DFT results

Task: estimate the r2SCAN molecular dynamics result for the recoil ejection of SiH2 from the surface of Si0.5Ge0.5(100)-(2×1), with one H on each dimer atom, then modified (added HCl: 0.8 per nm²) (kick along the outward normal to the group SiH2 as a whole, which has 2 Si-Si bonds to the surface and whose Si lies 1.84 Å below the highest atom, 1.22 nm² cell at 0 K, one trajectory after a recoil of 6.202 eV).
Answer: normal kinetic energy of SiH<sub>2</sub> at 8.61 fs 5.30 eV, normal kinetic energy of SiH<sub>2</sub> at 18.56 fs 3.49 eV, normal kinetic energy of SiH<sub>2</sub> at 29.89 fs 1.88 eV, normal kinetic energy of SiH<sub>2</sub> at 48.21 fs 0.71 eV, normal kinetic energy of SiH<sub>2</sub> at 79.01 fs 0.31 eV and normal kinetic energy of SiH<sub>2</sub> at 114.21 fs 0.27 eV